SnSSe-on-GaSe heterobilayer in the AbbA CbA stacking, SnSSe planes Se-Sn-S bottom to top, sites lettered from the bottom, anions in capitals, strained to a common lattice by r²SCAN+rVV10 (remark: not checked against measurements) -> energy with respect to the AbbA BaC stacking configuration 0.52 meV per unit cell, interlayer spacing d (between the facing atomic planes) 3.243 Å, potential step (top vacuum minus bottom vacuum) -334.7 mV, interlayer shear mode frequency in the rigid-layer approximation 14.3 cm-1, layer-breathing phonon frequency with the layers treated as rigid 25.9 cm-1, interlayer electron transfer (bottom to top) 0.95 ×10¹² cm⁻²
bilayer of HfSSe (Se-Hf-S from the bottom) on GaSe midway between AbbA BaC and AbbA CbA stacking, sites lettered from the bottom, anions in capitals, strained to a common lattice by r²SCAN+rVV10 (remark: not checked against measurements) -> energy with respect to the AbbA BaC stacking configuration 8.70 meV per unit cell, interlayer spacing d (between the facing atomic planes) 3.352 Å, potential step (top vacuum minus bottom vacuum) 20.8 mV
antiparallel-stacked heterobilayer of MgBr2 atop GaSe with the stacking sequence AbbA CbA, sites lettered from the bottom, anions in capitals, strained to a common lattice by r²SCAN+rVV10 (remark: not checked against measurements) -> energy with respect to the AbbA BaC stacking configuration 0.42 meV per unit cell, interlayer spacing d (between the facing atomic planes) 3.323 Å, potential step (top vacuum minus bottom vacuum) 114.4 mV, interlayer shear mode frequency in the rigid-layer approximation 13.6 cm-1, layer-breathing phonon frequency with the layers treated as rigid 27.0 cm-1, interlayer electron transfer (bottom to top) -2.79 ×10¹² cm⁻²
antiparallel bilayer of CdI2-type ZnCl2 on GaS with its upper layer shifted 1/6 of the cell's long diagonal from AbbA AcB stacking, sites lettered from the bottom, anions in capitals, strained to a common lattice, AbbA BaC is at 1/3 by r²SCAN+rVV10 (remark: not checked against measurements) -> energy with respect to the AbbA BaC stacking configuration 33.86 meV per unit cell, interlayer spacing d (between the facing atomic planes) 3.484 Å, potential step (top vacuum minus bottom vacuum) 44.3 mV